Computed values

- Fe2CoPd9 in P4/mmm, +2.25% shear strain between [001] and [100]: EAM (force field) energy relative to the unstrained cell 1.909 meV/atom, shear stress 1.940 GPa
- Fe$_{7}$Ni$_{3}$ in C2/m: PBEsol bulk modulus 127 GPa
- In$_{5}$SiS$_{4}$ in I4/m: PBEsol (remark: without LO-TO splitting) highest zone-center phonon 281 cm-1
- Pb$_{2}$VMo$_{2}$Se$_{10}$ in P-3m1, fixed Sn$_{2}$VMo$_{2}$Se$_{10}$ cell: r2SCAN+rVV10 density of states within about 0.4 eV of the Fermi level 0.743 states/eV per atom, spin polarisation near the Fermi level 19.08 %, largest spin moment on one atom 1.590 μB